Simulation summary

In6PBi2Sb3 [Cm, #8], +1% uniaxial strain along [001] | rev-vdW-DF2 | computed energy gap 0.0 eV
LaPdCuZn [R3m] | hybrid DFT (HSE06) | computed energy gap 0.0 eV
C20H14F4O4 [P-1, #2], at 0.5 GPa | DD-r²SCANH | computed energy gap 4.9 eV
BeMg4Se5 [I-4, #82] | DD-r²SCANH | computed energy gap 4.5 eV
SiO2 [P6222, #180], +2.4% uniaxial strain along [0001] | M05-2X | computed energy gap 10.7 eV [experiment: unstrained SiO2 (amorphous): band gap = 8.9 eV (approximate)]
GaAl4SbAs4 [Imm2] | DD-RSH-CAM | computed energy gap 1.5 eV
ScTi4Mg5 [P4/mmm, #123] | DFT (PBEsol) | computed energy gap 0.0 eV
MgCd3Ga5 [Fmm2, #42], +3.6% shear strain between [100] and [001] | HSEsol | computed energy gap 0.0 eV
Mg4Te2I3Br [Cm, #8] | HISS | computed energy gap 2.6 eV
Ti5W4Al [P4/mmm] | v2-sregTM | computed energy gap 0.0 eV
NbMoWReSe8 [Pmm2, #25], +1.5% biaxial strain in the (010) plane | PBEsol+DMFT | computed energy gap 0.0 eV
Sc3Ir2Cd3 [P-62m] | hybrid DFT (HSE06) | computed energy gap 0.0 eV
Mg3Hg3Se4Te2 [P3m1, #156] | hybrid DFT (HSE06) | computed energy gap 0.5 eV
MgHg2ZnTe4 [P-4m2, #115], +0.5% uniaxial strain along [001] | DD-RSH-CAM | computed energy gap 1.3 eV
KBa2O6I [R-3, #148], +1.6% uniaxial strain along [11-20], other dimensions held | hybrid DFT (HSE06) | computed energy gap 4.7 eV
MgScNO [Pbcm, #57], at 3 GPa | hybrid DFT (HSE06) | computed energy gap 2.7 eV
Cu5Al2 [I4/mmm, #139], at 2.5 GPa | hybrid DFT (HSE06) | computed energy gap 0.0 eV
TaMnPd2 [I4/mmm, #139] | PBEsol+DMFT (remark: not the ground state) | computed energy gap 0.0 eV
K4Na2SbBi [P-6m2, #187], -3.6% uniaxial strain along [1-100], other dimensions held | hybrid DFT (HSE06) | computed energy gap 0.6 eV
Pb2SeTe, sheet | DFT (r2SCAN) | computed energy gap 1.4 eV
HfSnS4 [C2/m] | DFT (r2SCAN) | computed energy gap 0.5 eV
Ca2Zn4AlGa3 [C222, #21] | hybrid DFT (HSE06) | computed energy gap 0.0 eV
NaAgTa2N4 [C2, #5], I-4 order | evGW0@r²SCAN | computed energy gap 2.8 eV
Co4Pd3Mn2 [C2/m, #12] | hybrid DFT (HSE06) | computed energy gap 0.0 eV